| Formula | Space group | System | Functional | Strain energy E<sub>s</sub> [meV atom⁻¹] | Uniaxial stress (+ tensile, − compressive) [GPa] |
|---|---|---|---|---|---|
| In3GaSe4 | I-42m | +1.5% uniaxial strain along [001], other dimensions held | r2SCAN meta-GGA | 1.368 | 1.140 |